Calculated properties

formula & space group & case & theory & direction-averaged surface stress (tensile positive) [N/m] \\
\hline
(001) orthorhombic NbIr surface & No. 51 & Ir-terminated, with 2 Nb beneath & r²SCAN & 1.8 \\